K2PuAs2O6 [No. 12] | r2SCAN | electron effective mass at 6° from the normal to the bc plane: 3.1 m0 | electron effective mass along b: 8.1 m0 | electron effective mass in a direction tilted 6 degrees from the c axis: 40 m0
Li2MoOF5 [No. 8] | r²SCAN+U | net magnetization: 0.11 μ_B/atom